| formula | space group | system | method | remark | average electron effective mass [m_0] | experiment |
|---|---|---|---|---|---|---|
| Y3TaO7 | Cmcm | pressurized to 8 GPa | optB88-vdW | doubtful | 0.93 | - |
| La4N2S3 | Pnnm | - | DFT-PBE | - | 0.96 | - |
| MgZn2O3 | Cm | +2.4% uniaxial strain along [100], other dimensions held | DFT-PBE | doubtful: the differences between the cells may be largely numerical noise or rounding | 0.23 | - |
| MgSn5O6 | Cm | pressurized to 5 GPa | PBE+D3(BJ) | doubtful: the gap is so narrow that the bands may be inverted | 0.21 | - |
| Pb2ZrSnO6 | P4/mmm | - | DFT-PBEsol | - | 0.28 | - |
| In5AlAs6 | P-4m2 | pressurized to 6 GPa | DFT-PBEsol | - | 0.03 | - |
| YGaAlN3 | Imm2 | - | revTPSS | - | 0.18 | - |
| β-Si3N4 | - | pressurized to 6 GPa | optB88-vdW | - | 0.50 | Si3N4 (amorphous): electron mass 0.5 m_e (film, approximate value) |
| 2H-MoTe2 | P63/mmc | +1.5% biaxial strain in the (0001) plane | GLLB-SC | doubtful | 0.54 | - |
| Cs2Pt3S2Se2 | Fmm2 | biaxially strained by +2% in the (001) plane | DFT-PBE | doubtful | 1.11 | - |
| SrCdBiF | P4/nmm | - | GLLB-SC | - | 0.19 | - |
| SnGeCO | R3m | - | DFT-PBEsol | - | 0.25 | - |
| Cd5S4Se | Cm | - | DFT-PBEsol | - | 0.10 | - |
| GaTaO4 | Cmc21 | biaxially strained by -2% in the (010) plane | DFT-PBE | - | 0.69 | - |
| In2ScAlO6 | Cm | under uniaxial strain of -1% in the [100] direction | DFT (LDA) | - | 0.29 | - |
| Sc3YGa2N6 | Cm | - | DFT-PBEsol | - | 0.30 | - |
| InAlAs2 | F-43m | fixed InAlP2 cell | DFT-PBEsol | - | 0.24 | - |
| LaLuAl2O6 | P-3m1 | biaxially strained by +2.25% in the (11-20) plane | DFT-r2SCAN | - | 0.40 | - |
| Ga6AlSb7 | Imm2 | pressurized to 1.5 GPa | DFT-r2SCAN | doubtful | 0.04 | - |
| W2MoO9 | Cmmm | biaxially strained by +1.5% in the (001) plane | DFT-PBE | doubtful: the gap is so narrow that the bands may be inverted | 0.24 | - |
| Hf3TiO8 | Immm | biaxially strained by +2.25% in the (001) plane | DFT-PBEsol | doubtful | 1.44 | - |
| ScAlN2 | P3m1 | pressurized to 5 GPa | DFT-r2SCAN | doubtful | 0.78 | - |
| Hf3ZrO8 | Amm2 | - | DFT-PBEsol | - | 0.85 | - |
| W2S3Te | Pmc21 | - | DFT (LDA) | doubtful | 0.54 | - |